Simulation summary

| Compound | Case | Theory | Remark | Result |
|---|---|---|---|---|
| adsorbate-free TiN(100) | ordered monolayer of the thiol C11H22S (R-SH → RS* + ½ H2, R = undec-10-enyl), 4.48 molecules per nm², 2 per cell | BEEF-vdW on rev-vdW-DF2 geometries | this kind of calculation missed its lab check; such changes were mostly too negative | change in work function on coating 1.62 eV |
| clean β-Ga2O3(010) | ordered monolayer of the carboxylic acid C9H18O2 (R-COOH → RCOO* + H*, R = octyl, H* on a surface anion), 4.37 molecules per nm², 3 per cell | BEEF-vdW on rev-vdW-DF2 geometries | this kind of calculation missed its lab check; such changes were mostly too negative | change in work function on coating (the step in the vacuum level, with no band bending) -1.85 eV |
| pristine Re(0001) | ordered monolayer of the thiol C4H10S (R-SH → RS* + ½ H2, R = butyl), 4.36 molecules per nm², 2 per cell | BEEF-vdW on rev-vdW-DF2 geometries | this kind of calculation missed its lab check; such changes were mostly too negative | change in work function on coating -1.62 eV |
| pristine Ir(111) | ordered monolayer of the carboxylic acid C7HF5O2 (R-COOH → RCOO* + ½ H2, R = pentafluorophenyl), 2.62 molecules per nm², 1 per cell | r2SCAN+rVV10 on rev-vdW-DF2 geometries | this kind of calculation missed its lab check; such changes were mostly too negative | change in work function on coating -0.49 eV |
| pristine Rh(111) | ordered monolayer of the thiol C2H6S (R-SH → RS* + ½ H2, R = ethyl), 4.02 molecules per nm², 1 per cell | r2SCAN+rVV10 on rev-vdW-DF2 geometries | this kind of calculation missed its lab check; such changes were mostly too negative | change in work function on coating -1.57 eV |
| pristine Cu(100) | ordered monolayer of the thiol C11H22S (R-SH → RS* + ½ H2, R = undec-10-enyl), 4.51 molecules per nm², 2 per cell | BEEF-vdW on rev-vdW-DF2 geometries | this kind of calculation missed its lab check; without the metal adatoms that real thiolates bind; such changes were mostly too negative | change in work function on coating -1.39 eV |
| adsorbate-free MgO(100) | ordered monolayer of the phosphonic acid C12H27O3P (R-PO(OH)2 → RPO3H* + H*, R = dodecyl, H* on a surface anion), 3.79 molecules per nm², 1 per cell | BEEF-vdW on rev-vdW-DF2 geometries | this kind of calculation missed its lab check; such changes were mostly too negative | change in work function on coating (the step in the vacuum level, with no band bending) 1.08 eV |
| adsorbate-free NiAl(110) | ordered monolayer of the carboxylic acid C7H5F9O2 (R-COOH → RCOO* + ½ H2, R = 1H,1H,2H,2H-perfluorohexyl), 3.46 molecules per nm², 2 per cell | r2SCAN+rVV10 on rev-vdW-DF2 geometries | this kind of calculation missed its lab check; such changes were mostly too negative | change in work function on coating -0.31 eV |
| Si(111), with one OH on each top Si atom | ordered monolayer of the aminosilane C14H16F17NSi (O-H* + R-SiMe2(NMe2) → O-SiMe2R* + HNMe2, R = 1H,1H,2H,2H-perfluorodecyl), 2.23 molecules per nm², 2 per cell | optB88-vdW on rev-vdW-DF2 geometries | this kind of calculation missed its lab check; such changes were mostly too negative | change in work function on coating (the step in the vacuum level, with no band bending) 0.49 eV |
| bare Ti(0001) | ordered monolayer of the amine C4H11N (R-NH2 → RNH2*, R = butyl), 4.49 molecules per nm², 1 per cell | optB88-vdW on rev-vdW-DF2 geometries | this kind of calculation missed its lab check; r2SCAN+rVV10's magnetism here may be an artefact; such changes were mostly too negative; noisy by about 0.05 eV; without spin, though the layer may be magnetic | change in work function on coating -2.66 eV |
| bare GaN(10-10) | ordered monolayer of the carboxylic acid C7H5F9O2 (R-COOH → RCOO* + H*, R = 1H,1H,2H,2H-perfluorohexyl, H* on a surface anion), 2.03 molecules per nm², 1 per cell | rev-vdW-DF2 | this kind of calculation missed its lab check; such changes were mostly too negative | change in work function on coating (the step in the vacuum level, with no band bending) -0.08 eV |
| bare TiC(100) | ordered monolayer of the carboxylic acid C9H18O2 (R-COOH → RCOO* + ½ H2, R = octyl), 5.36 molecules per nm², 1 per cell | optB88-vdW on rev-vdW-DF2 geometries | this kind of calculation missed its lab check; such changes were mostly too negative; noisy by about 0.05 eV | change in work function on coating -0.34 eV |